Computed values

formula & symmetry & system & method & calculated band gap E$_{g}$ [eV] \\
\hline
HfAg$_{3}$LiSe$_{4}$ & P-43m & - & DD-r²SCANH & 2.69 \\
HfPtGa & P-6m2 & - & LDA (VWN) & 0.00 \\
CdPd$_{5}$As & P4/mmm & same cell size and shape as Pd$_{5}$InAs & HSE06 & 0.00 \\
TiMgN$_{2}$ & Pnma & - & LDA & 0.51 \\